Simulation summary

Task: estimate the SevenNet-0 (machine-learned potential) result for NbW2Mo (P2/m) (-1% biaxial strain in the (001) plane).
Answer: strain energy 2.783 meV/atom and average of the two in-plane principal stresses (tension taken as positive) -2.763 GPa

Task: estimate the Stillinger-Weber (force field) result for CdS2Zn (P3m1) (under biaxial strain of +3% in the (11-20) plane).
Answer: mean atomic volume 23.0 Å^3/atom

Task: estimate the PBE result for C6MnNi20Sc2 (Fm-3m).
Answer: maximum site-projected spin moment 3.330 μB

Q: What does PBEsol give for antiperovskite ClLi3O (under biaxial strain of +1.5% in the (111) plane) (remark: without LO-TO splitting)?
A: The highest-frequency Γ mode without LO–TO splitting is 543 cm⁻¹.

Task: estimate the SevenNet-0 (machine-learned potential) result for MgZn4O5 (R3m).
Answer: E_form -1.70 eV atom⁻¹

Task: estimate the r²SCAN result for rock-salt GeS (Fm-3m).
Answer: density ρ 4.447 g/cm3, average nearest-neighbour interatomic distance 2.694 Å, lattice parameter along the a axis 5.388 Å and mean distance d_avg of the 6 nearest atoms from the S site 2.694 Å
Experimentally, GeS (amorphous) has a density of 3.31 g/cm³.

Q: What does PBEsol give for AlH2ScTe2 (Pmm2) (at a pressure of 12 GPa)?
A: The mean atomic volume is 14.2 Å^3/atom.

Task: estimate the PBE result for C3Ta2V (P-3m1) (ε = -2.4% along [0001], all other strain components zero).
Answer: calculated band gap 0.00 eV

Task: estimate the GW (G₀W₀@LDA) result for Al3P2As (P3m1) (+2.25% shear strain between [1-100] and [11-20]).
Answer: calculated minimum direct band gap 2.885 eV

Task: estimate the WC+SOC result for Ta (Fm-3m).
Answer: D(E) averaged from about 0.2 eV below to about 0.2 eV above EF 1.347 states/eV per atom and mean carrier speed at the Fermi energy 5.117 10⁵ m/s

Task: estimate the r²SCAN result for a two-dimensional crystal of MoSe4W.
Answer: E_vac − E_VBM 5.39 eV

Q: What does PBEsol give for O4TiZr (Pmma) (-1.5% [010] uniaxial strain)?
A: The directional harmonic mean hole mass ⟨1/mh*⟩⁻¹ is 1.803 m_0, the strain energy is 2.174 meV/atom and the stress along the uniaxial loading direction (positive for tension) is -3.498 GPa.

Task: estimate the MACE-MPA-0 (machine-learned potential) result for LaLuO3 (P3m1) (under biaxial strain of +1.5% in the (0001) plane).
Answer: strain energy 4.767 meV/atom and average of the two in-plane principal stresses (tension taken as positive) 3.387 GPa

Task: estimate the MACE-MPA-0 (machine-learned potential) result for HfO6Pb2Ti (P4/mmm) (remark: without LO-TO splitting).
Answer: highest-frequency Γ mode without LO–TO splitting 718 cm⁻¹

Task: estimate the PBE result for a two-dimensional crystal of PtSe2 (biaxially strained in plane by -1%).
Answer: average nearest-neighbour interatomic distance 2.521 Å, height difference Δz between the highest and lowest atoms 2.659 Å, distance from platinum to the closest atom in its first coordination shell 2.521 Å and first-shell Pt bond distance (max.) 2.521 Å

Task: estimate the PBEsol result for O8RbRu4 (I4/m) (under biaxial strain of +1.2% in the (001) plane).
Answer: mean atomic volume 12.0 Å^3/atom